Computed values

r2SCAN+rVV10 run on SiO₂(101) (α-cristobalite, 4.9 Si-H/nm²), reaction Si-H* + Hf(NEtMe)4 → Si-NEtMe* + HfH(NEtMe)3 (Hf(NEtMe)4 = tetrakis(ethylmethylamido)hafnium), 1.63 nm² cell (remark: not checked against measurements) finished: reaction energy before product desorption, relative to the separated reactants = -0.21 eV, reaction energy from the separated reactants to the separated products = 0.12 eV, energy cost of desorbing the volatile by-product = 0.33 eV
r2SCAN+rVV10 run on bare Co(0001), reaction Ru(tmm)(CO)3 → Ru(tmm)(CO)2* + CO* (Ru(tmm)(CO)3 = tricarbonyl(trimethylenemethane)ruthenium) at a full inhibitor layer of trimethoxy(propyl)silane (bound by Si(nPr)(OMe)3 → SiC6H15O3* + ½ H2; 1.4 per nm²), 1.47 nm² cell (remark: not checked against measurements; the inhibitors move aside, over an unknown barrier) finished: reaction energy before product desorption, relative to the separated reactants = -2.01 eV
r2SCAN+rVV10 run on fluorine-functionalized amorphous Al₂O₃ at a coverage of 7.2 F/nm², reaction F* + Hf(NEtMe)4 → NEtMe* + HfF(NEtMe)3 (Hf(NEtMe)4 = tetrakis(ethylmethylamido)hafnium), 2.22 nm² cell (remark: not checked against measurements; one patch of a glass that a learned potential made; the slab has a lower form) finished: reaction energy before product desorption, relative to the separated reactants = -1.43 eV, reaction energy from the separated reactants to the separated products = -0.27 eV, energy cost of desorbing the volatile by-product = 1.16 eV
optB88-vdW//r2SCAN+rVV10 run on amorphous HfO2 with 6.7 OH per nm², reaction O-H* + HfCp(OMe)3 → O-Hf(C5H5)(OMe)2* + MeOH (HfCp(OMe)3 = (cyclopentadienyl)trimethoxohafnium) at a full inhibitor layer of acetic acid (bound by AcOH + OH* → C2H3O2* + H2O; 6.7 per nm²), less one molecule per cell,, 1.19 nm² cell (remark: not checked against measurements; one patch of a glass that a learned potential made; other bonds change too) finished: reaction energy from the separated reactants to the separated products = -0.17 eV
optB88-vdW//r2SCAN+rVV10 run on pristine Cu(111), reaction Co(CO)3(NO) → Co(CO)3* + NO* at a full inhibitor layer of butanethiol (bound by BuSH → C4H9S* + ½ H2; 6.1 per nm²), less one molecule per cell,, 1.48 nm² cell (remark: not checked against measurements) finished: reaction energy before product desorption, relative to the separated reactants = 1.22 eV
r2SCAN+rVV10 run on clean (100)-oriented TiN surface, reaction MoO2Cl2 → MoO2Cl* + Cl* at a full inhibitor layer of iodoethane (bound by EtI → C2H5* + I*; 1.7 per nm²), less one molecule per cell,, 1.78 nm² cell (remark: not checked against measurements; its electronic state is in doubt) finished: reaction energy before product desorption, relative to the separated reactants = -3.53 eV
rev-vdW-DF2//r2SCAN+rVV10 run on bare W(110), reaction [C5H4N]* + Mo(cht)(CO)3 → [C5H4N]Mo(cht)(CO)2* + CO (Mo(cht)(CO)3 = tricarbonyl(cycloheptatriene)molybdenum) at a full inhibitor layer of pyridine (bound by pyridine → C5H4N* + ½ H2; 4.7 per nm²), 1.48 nm² cell (remark: not checked against measurements; a spectator ligand has slipped on or left its metal) finished: reaction energy before product desorption, relative to the separated reactants = 1.89 eV, reaction energy from the separated reactants to the separated products = 2.04 eV
RPBE//r2SCAN+rVV10 run on bare cubic TaN(100), distorted, reaction Hf(NO3)4 → HfN4O12* (with its ring open), 1.54 nm² cell (remark: not checked against measurements; a structure isn't fully relaxed; its electronic state is in doubt; the ideal slab's distortion is peculiar to this cell) finished: reaction energy before product desorption, relative to the separated reactants, with the surface annealed = -5.58 eV
HSE06-D3(BJ)//r2SCAN+rVV10 run on amorphous MoO₃, OH coverage 4.1 nm⁻² (native MoOx model), reaction C4H9S* + H2 → BuSH + H* at a full inhibitor layer of butanethiol (bound by BuSH + OH* → C4H9S* + H2O; 4.1 per nm²), 1.46 nm² cell (remark: r2SCAN+rVV10 missed its lab check on layers' densities and losses; one patch of a glass that a learned potential made) finished: reaction energy before product desorption, relative to the separated reactants = 1.12 eV, reaction energy from the separated reactants to the separated products = 1.81 eV, energy cost of desorbing the volatile by-product = 0.69 eV
rev-vdW-DF2//r2SCAN+rVV10 run on Cu₂O(100) with 5.6×10¹⁴ cm⁻² bridging OH (copper native oxide model), reaction Ru(cymene)(chd) → C16H21Ru* + H* (by C-H scission, and then H2O leaves to the gas, taking the surface's OH with it; Ru(cymene)(chd) = (1,3-cyclohexadiene)(p-cymene)ruthenium), 1.43 nm² cell (remark: not checked against measurements; the gaseous product is hardly bound there) finished: reaction energy before product desorption, relative to the separated reactants = 0.37 eV
RPBE//r2SCAN+rVV10 run on bare Ru(0001), reaction C4H11OSi* + H2 → SiMe3(OMe) + H* at a full inhibitor layer of methoxytrimethylsilane (bound by SiMe3(OMe) → SiC4H11O* + ½ H2; 2.5 per nm²), 1.57 nm² cell (remark: r2SCAN+rVV10 missed its lab check on layers' densities and losses; some of the layer's molecules broke further as it was packed) finished: reaction energy before product desorption, relative to the separated reactants = -0.92 eV, reaction energy from the separated reactants to the separated products = -1.83 eV, energy cost of desorbing the volatile by-product = -0.91 eV
optB88-vdW//r2SCAN+rVV10 run on Si0.5Ge0.5(100)-(2×1), with one H on each dimer atom, reaction MoO2Cl2 → MoO2Cl* + Cl* (opening one of the surface's Si-Ge bonds), 1.22 nm² cell (remark: not checked against measurements; one random arrangement of the alloy) finished: reaction energy before product desorption, relative to the separated reactants = -0.32 eV
RPBE//r2SCAN+rVV10 run on bare NiSi(010), in the setting Pnma, whose b is the shortest axis, reaction C5H14NSi* → CH2* + C4H12NSi* at a full inhibitor layer of (dimethylamino)trimethylsilane (bound by SiMe3(NMe2) → SiC5H14N* + ½ H2; 0.9 per nm²), 1.13 nm² cell (remark: r2SCAN+rVV10 missed its lab check on layers' densities and losses; the products may lie far above their lowest places; the slab has a lower form) finished: reaction energy excluding product desorption = 1.18 eV
HSE06-D3(BJ)//r2SCAN+rVV10 run on 2×1 reconstruction of Si(100) with one NH₂ and one H coadsorbed on each dimer and NH₂ at the same end of every dimer in a row, reaction Si-H* + Hf(MeCp)2Me(OMe) → Si-Hf(MeCp)2(OMe)* + CH4 (Hf(MeCp)2Me(OMe) = methoxo(methyl)bis(methylcyclopentadienyl)hafnium), 1.18 nm² cell (remark: not checked against measurements) finished: reaction energy from the separated reactants to the separated products = -0.95 eV, reaction energy from the separated reactants to the separated products, with the surface annealed = -1.15 eV
r2SCAN+rVV10 run on wurtzite-type CoO(0001) surface with a bridging OH coverage of 5.7 nm⁻² (model of the native oxide of Co), reaction Ru(tmm)(CO)3 → Ru(tmm)(CO)2* + CO (Ru(tmm)(CO)3 = tricarbonyl(trimethylenemethane)ruthenium) at a full inhibitor layer of aniline (bound by aniline + OH* → C6H6N* + H2O; 3.6 per nm²), 1.40 nm² cell (remark: not checked against measurements) finished: reaction energy before product desorption, relative to the separated reactants = 1.80 eV, reaction energy from the separated reactants to the separated products = 1.78 eV
HSE06-D3(BJ)//r2SCAN+rVV10 run on Ge(100)-(2×1):H with one H per dimer atom, reaction Ge-H* + MoF6 → Ge-MoF5* + HF, 1.28 nm² cell (remark: not checked against measurements; the path was followed in a higher electronic state) finished: reaction energy before product desorption, relative to the separated reactants = -0.67 eV, energy cost of desorbing the volatile by-product = 0.49 eV
HSE06-D3(BJ)//r2SCAN+rVV10 run on β-Si₃N₄(0001) (surface groups per nm²: 6.0 Si-H, 6.0 NH), reaction MoF6 → MoF5* + F* (opening one of the surface's Si-N bonds), 1.50 nm² cell (remark: not checked against measurements) finished: reaction energy before product desorption, relative to the separated reactants = 0.14 eV
optB88-vdW//r2SCAN+rVV10 run on amorphous Ta2O5 with 4.7 OH per nm², carrying the product of O-H* + Ru(acac)3 → O-Ru(acac)2* + Hacac, reaction Ru(acac)2* + H2 → RuH(acac)* + Hacac, 1.27 nm² cell (remark: not checked against measurements; a structure isn't fully relaxed; one patch of a glass that a learned potential made; the slab has a lower form) finished: reaction energy before product desorption, relative to the separated reactants = 0.65 eV, reaction energy from the separated reactants to the separated products = 1.38 eV
r2SCAN+rVV10 run on pristine Pt(111), reaction C4H10O3P* + H2O → BuPO3H2 + OH* at a full inhibitor layer of butylphosphonic acid (bound by BuPO3H2 → PC4H10O3* + ½ H2; 4.8 per nm²), 1.67 nm² cell (remark: this method missed its lab check on layers' densities and losses; other bonds change too) finished: reaction energy from the separated reactants to the separated products = 2.48 eV, energy cost of desorbing the volatile by-product = 1.80 eV
ωB97M-V//r2SCAN+rVV10 run on wurtzite ZnO(0001) surface hydroxylated with 5.6 OH/nm² at bridging sites, reaction O-[C3H9Si]* + HfCl4 → O-HfCl3* + [C3H9Si]Cl at a full inhibitor layer of (dimethylamino)trimethylsilane (bound by SiMe3(NMe2) + H* → SiC3H9* + C2H7N; 2.8 per nm²), 1.44 nm² cell (remark: not checked against measurements; the polar slab has an unscreened field) finished: reaction energy from the separated reactants to the separated products = -1.58 eV
rev-vdW-DF2//r2SCAN+rVV10 run on hydroxyl-covered hexagonal La₂O₃(0001) (OH coverage 10.0 nm⁻²), reaction HfCl4 → HfCl3* + Cl* at a full inhibitor layer of butanethiol (bound by BuSH + OH* → C4H9S* + H2O; 5.8 per nm²), 1.20 nm² cell (remark: not checked against measurements; includes a rearrangement of the surface; other bonds change too; the inhibitors move aside, over an unknown barrier; the slab has a lower form; the surface has many forms, and lower ones may exist) finished: reaction energy before product desorption, relative to the separated reactants = 1.39 eV
rev-vdW-DF2//r2SCAN+rVV10 run on rutile SnO₂(110) bearing 4.7 on-top (terminal) OH and 4.7 bridging OH per square nanometre, reaction O-H* + RuCp2 → O-Ru(C5H5)* + CpH (RuCp2 = bis(cyclopentadienyl)ruthenium), 1.29 nm² cell (remark: not checked against measurements; other bonds change too; sensitive to the slab's thickness) finished: reaction energy before product desorption, relative to the separated reactants = 0.61 eV, reaction energy from the separated reactants to the separated products = 1.87 eV, energy cost of desorbing the volatile by-product = 1.26 eV
optB88-vdW//r2SCAN+rVV10 run on clean (100)-oriented TiC surface, reaction Mo(CO)6 → Mo(CO)5* + CO*, 1.21 nm² cell (remark: not checked against measurements) finished: reaction energy before product desorption, relative to the separated reactants, with the surface annealed = -1.31 eV